[r2SCAN-D4/SMD//B3LYP-D4] reaction of SiH(SiH3)2-SiH3 with H2O2/HF in water (Si-Si bond oxidation, silicon cluster model), extra explicit H2O: 3, etchant: 1 M and preassociated, oxidation: multistep (remark: this method missed its lab check): Gibbs free energy of activation ΔG‡ at 25 °C for the greatest climb from the reactants or any previously reached minimum = 93.9 kJ mol⁻¹, lg(k/s⁻¹) per bond from Eyring theory at 25 °C and c(preassociated etchant) = 1 mol/L = -3.7
[ωB97M-V/SMD//B3LYP-D4 with 12 explicit outer waters] the aqueous equilibrium [Sc(H2O)7]³⁺ + Cl⁻ ⇌ [ScCl(H2O)7]²⁺ (remark: this method missed its lab check; the method's mean absolute error on like measurements is 1.8 log units): log10 of the complex formation constant at 25 °C = -3.7, standard Gibbs free energy change for the reaction at 25 °C = 21.0 kJ mol⁻¹
[PBE0-D3(BJ)/SMD//B3LYP-D4] Si(OH)F2–CH3 + HF2⁻(aq) (Si–C cleavage, low-k SiCOH cluster model), plus 3 explicit H2O, etchant conc. 1 M, proceeding associatively on a path other than the lowest found (remark: this method missed its lab check): Gibbs free energy of activation ΔG‡ at 25 °C for the greatest climb from the reactants or any previously reached minimum = 140.5 kJ mol⁻¹
[optB88-vdW//rev-vdW-DF2] elementary step CH2C(O)CC(CH)O* + * → CH2C(O)CC(C)O* + H* on Mo(110) (remark: the same calculation in rev-vdW-DF2 missed its lab check): transition-state energy relative to the adsorbed reactant = 0.82 eV
[optB88-vdW//rev-vdW-DF2] splitting of RuCl2(CO)2* into RuCl2(CO)* and CO* on the (0001) face of ruthenium with preadsorbed chlorine at 5.9 × 10¹⁴ cm⁻², slab cell with a surface area of 1.02 nm² (remark: this method puts whole depositions too far uphill; an adsorbed state may be short-lived): ΔrE for separately adsorbed species = -0.39 eV
[r2SCAN on HSE06 geometries] InGaZnO4 [P2/m], vacancy of Zn next to a vacancy of Zn, Ga and Zn ordered in rows, charge -1, spin 1/2, about C1 symmetry, nucleus: O with 1 O at 1.31 Å and 1 In at 2.27 Å, part of the defect and with the most spin: ¹⁷O NQCC = 15.1 MHz, N↑ − N↓ in the atom's Voronoi cell = 0.500 electrons
[ωB97M-V//ωB97X-D3(BJ)] the gas-phase dissociation CFBr2I⁻ → CFBr2⁻ + I (remark: not checked against measurements): ΔE of dissociation at 0 K = 1.16 eV
[r2SCAN on r2SCAN+rVV10 geometries] α-cristobalite SiO2(101) with 4.9 Q³ silanols/nm², surface O atom (bonded to H and Si, and to Ru of the adsorbate; donating an H bond to O; 0.1 Å below the adsorbate-free surface's top heavy atom) beside the adsorbed product of the step O-H* + Ru(EtCp)(dmpd) → O-Ru(dmpd)* + EtCpH (dmpd = 2,4-dimethylpentadienyl), adsorbed at a surface density of 0.61 × 10¹⁴ per cm² (remark: the product may have lower forms): ground-state Bader charge of O = -1.46 e, q_Bader(O) with the core hole (hole charge included) = -0.91 e